DFT results

Y₄C₅ in Pbam, no. 55
functional: r²SCAN
remark: has imaginary modes
minimum phonon frequency (negative if imaginary): -145 1/cm
frequency of the highest phonon mode: 1475 1/cm

MnScIrO6 in P-31c, at 600 K
functional: r2SCAN+U
remark: metallic, and in good metals electrons carry most of the heat; the lattice part leaves out scattering by electrons, so may be too high
phonon thermal conductivity in the a direction inside one 100 nm grain: 3.1 W/m-K
κ_L along b in a single 100 nm grain: 3.1 W/m-K
phonon thermal conductivity in the c direction inside one 100 nm grain: 2.8 W/m-K

MoCaSbO₆ in C2/c, no. 15, at 300 K
functional: r2SCAN+U
cubic anharmonic force as a percentage of the harmonic force at classical thermal displacements: 15
percent 4-phonon contribution to τ⁻¹ of heat-carrying phonons: 4
coherences' conductivity κ_C as a percentage of total lattice thermal conductivity: 13

CuAlS2 in P-4m2, holes
functional: HSE06 with spin–orbit coupling
Seebeck coefficient (1e+18 cm⁻³ doping, 300 K): 570 μV K⁻¹
Seebeck coefficient (1e+19 cm⁻³ doping, 300 K): 374 μV K⁻¹
Seebeck coefficient (1e+20 cm⁻³ doping, 300 K): 189 μV K⁻¹
Seebeck coefficient (1e+21 cm⁻³ doping, 300 K): 69 μV K⁻¹

CoBiSr₂O₆ in I4/m, no. 87
functional: r2SCAN+U
remark: has imaginary modes
minimum phonon frequency (negative if imaginary): -66 1/cm
frequency of the highest phonon mode: 673 1/cm

alpha-AlBaF₅, at 600 K
functional: r²SCAN
phonon frequency at which cumulative κ_lat reaches 50% of the total: 47 1/cm
phonon frequency at which cumulative κ_lat reaches 90% of the total: 340 1/cm

Ba2SrY2Cu2PtO10 in C2/m, at 600 K
functional: r²SCAN
phonon thermal conductivity in the a direction inside one 100 nm grain: 1.8 W/m-K
κ_L along b in a single 100 nm grain: 2.1 W/m-K
phonon thermal conductivity in the c direction inside one 100 nm grain: 1.7 W/m-K

Sr2MnAlO5 in Ima2, at 600 K
functional: r2SCAN+U
phonon frequency at which cumulative κ_lat reaches 50% of the total: 82 1/cm
phonon frequency at which cumulative κ_lat reaches 90% of the total: 512 1/cm